DFT results

Compound & Symmetry & Case & Method & Remark & Result \\
\hline
diffusion of the pair of substitutional Ti and a vacancy on Si sites along the (112)[1-10] symmetric tilt grain boundary in C11b MoSi2 & - & - & GGA-PBEsol & not checked against measurements & migration barrier (along [1-10]) 2.59 eV; migration barrier (along [11-1]) 4.13 eV; migration barrier in the easiest direction minus the bulk's 1.48 eV; migration barrier in the easiest direction minus the bulk's, plus the segregation energy -0.75 eV \\
F⁻-induced scission of the Si-Br bond of the halogen-etched Si model cluster Si(SiH$_{3}$)$_{3}$-Br in water & - & A-type (associative) path, +1 explicit H2O, 1 M etchant & r2SCAN-D4/SMD//B3LYP-D4 & this method missed its lab check; with so few waters the separated reactants lie too high, so the etchant seems too reactive & Gibbs energy of the reactant complex relative to the separated reactants (25 °C) 21.7 kJ/mol; Gibbs energy of the intermediate relative to the separated reactants (adduct, 25 °C) -71.7 kJ/mol; Gibbs energy of the product complex relative to the separated reactants (25 °C) -76.9 kJ/mol \\
an O vacancy with added H near the interface of monoclinic HfO2(001) on amorphous SiO2 & - & 5.9 Å into the monoclinic HfO2 from interface 1 & HSE06 & one site in one model; the passivant doesn't stay bonded at the defect; its depth differs with its charge; not checked against measurements & binding energy (positive if bound) relative to a free H atom (charge +2 before and after) 1.27 eV; binding energy (positive if bound) relative to a free H atom (Fermi level at the VBM of monoclinic HfO2) 4.73 eV \\
CH$_{4}$ on fluorinated monoclinic ZrO$_{2}$(001) with F_br at 7.5 nm⁻² & - & undissociated, 0.93 molecules/nm² & RPBE-D3//r2SCAN+rVV10 & not checked against measurements & adsorption energy (negative if bound) -0.21 eV \\
zinc-blende ZnSe & No. 216 & P$_{\mathrm{Se}}$, q = -1, n$_{def}$ = 1 × 10²⁰ cm⁻³, no scattering by free carriers & PBEsol (partly with r2SCAN force constants) + T-matrix and Boltzmann transport & the same calculation in r2SCAN missed its lab check on dopants that give free carriers; the defect's scattering is probably a little low & lattice thermal conductivity at 200 K 25.6 W/(m K); lattice thermal conductivity at 400 K 11.9 W/(m K); lattice thermal conductivity at 600 K 7.39 W/(m K) \\
an extra Ni atom in borosilicate glass with four B to 15 Si & - & charge +2, Fermi level at mid-gap, mean over cells' lowest sites & DD-PBE0 on r2SCAN geometries & not checked against measurements; the glass is a bond-switching model & solution energy (against a free Ni atom) -1.20 eV \\
Al$_{2}$O$_{3}$ film on the Ge(001) substrate & - & O atom (bonded to 1 Al at 1.86 Å and 2 Ge at 1.91 to 1.93 Å; 4.2 Å from the defect's centre; 0.6 Å into the amorphous Al2O3 from the interface) at a Ge dangling bond (backed by three Ge) with N in place of the Ge (charge -2; 1.2 Å into the Ge from the interface) in a stack & r2SCAN ΔSCF on HSE06 geometries & atoms' shifts narrowly missed their lab check; one small model of the interface & core-level O 1s binding-energy shift (relative to the mean line inside the amorphous Al2O3 without the defect) 0.18 eV \\
beta-gallia & No. 12 & Pd$_{\mathrm{Ga}}$, Ga site surrounded by 6 O atoms averaging 2.00 Å away, m$_{tot}$(q = 0) = 1 μB, m$_{tot}$(q = -1) = 2 μB & DD-r2SCAN & the host also self-traps holes; from an extrapolated curve; such barriers missed their lab check, and real ones can be far lower & classical capture barrier from the configuration-coordinate curves (hole capture at charge -1) 1.05 eV \\
surface reaction Rh(CH$_{2}$CHCH$_{2}$)$_{3}$_ads → Rh(CH$_{2}$CHCH$_{2}$)$_{2}$(CH$_{2}$CHCH)_ads + H_ads on Rh(211) with 11.2 × 10¹⁴ cm⁻² of preadsorbed H & - & supercell area of 1.78 nm² & RPBE//rev-vdW-DF2 & only an estimate, as no saddle converged; the reactant is unbound in this method, so this means little & activation barrier from the adsorbed reactant 0.55 eV \\
amorphous gallium zinc oxide with an atomic Ga:Zn ratio of 1:5 & - & O atom (bonded to 4 Zn; 3.69 Å from the defect) at an O vacancy with one H 2.6 Å away (charge -1; as H on metal; the missing O was bonded to 1 Ga and 2 Zn; the metals nearest to the vacant site are Zn at 1.4 Å, Zn at 1.5 Å, Zn at 1.8 Å, Ga at 2.5 Å and Zn at 2.9 Å) & r²SCAN & not checked against measurements; a learned potential made the glass; it may ionize in a larger cell; metals trap two of the electrons, and in HSE06 such forms are almost never as stable as charge +1; without the cell's charged background, about 0.2 eV higher per unit of positive charge; with the core hole its sign may differ & initial-state O 1s binding-energy shift (relative to its element's mean in the defect-free film) -0.28 eV; initial-state O 1s binding-energy shift (relative to the same atom without the defect) 0.01 eV \\
polar o-HfO$_{2}$ with 6.25% of the cations replaced by Sc and 1.56% of the O sites left vacant as compensation & - & (001) film biaxially strained by -2%, one Hf$_{30}$Sc$_{2}$O$_{63}$ SQS, P reversal in 32 f.u., lowest path found, path unconstrained & r2SCAN+rVV10 & not checked against measurements; the path passes a structure below both polar states & switching barrier 29.7 meV per formula unit \\
NH$_{2}$/H-terminated GaN(10$\bar{1}$0) (one NH$_{2}$ per surface Ga, one H per surface N) & - & etch step *Ga + *NH + HF(g) + HF(g) → *Ga-F + *NH-H + HF(g) (HF splitting its H-F bond over Ga and NH, with a second HF as the proton's relay), cell area 0.99 nm² & r2SCAN+rVV10 & other bonds change too & zero-point correction to the reaction energy (from the separated reactants to the separated products) 0.13 eV \\
diamond cubic Si & Fd-3m & Au on Si's site next to interstitial Cr, charge +1, spin 1, about C3v symmetry, nucleus: Si with 3 Si at 2.35 to 2.40 Å, 1 Au at 2.49 Å and 1 Cr at 2.72 Å, 2.72 Å from the atom with the most spin, mean of 3 alike & r2SCAN on HSE06 geometries & may be spin-contaminated; the isotropic part lacks core polarization & isotropic ²⁹Si hyperfine coupling a 53.0 MHz; axial ²⁹Si hyperfine coupling b (A∥ = a + 2b) 10.4 MHz \\
wurtzite GaN with Ca on 16.7% of the cation sites and Hf on 16.7% of the cation sites & - & (0001) film at -2% biaxial strain, one quasi-random Ga32Ca8Hf8N48 cell, lowest unconstrained path found for polarization reversal in 48 formula units & LDA & not checked against measurements & switching barrier 72.4 meV per formula unit \\
the gas-phase protolysis PtH(MeCp)(CH3)2 + H2 → PtH2(MeCp)(CH3) + CH4 & - & - & PW6B95-D3(BJ)//ωB97X-D3(BJ) & the same calculation in ωB97M-V missed its lab check on activation energies; part of the path wasn't followed, so the barrier may be higher & activation enthalpy at 298 K (from separated reactants, singlet path) 187.2 kJ/mol \\
atomic P on the Sc-terminated ScSi(010) surface & - & axes c < a < b, 1.7 P atoms/nm², most stable site & rev-vdW-DF2 & - & largest displacement of a host atom 0.42 Å; strain energy of the host lattice 0.67 eV \\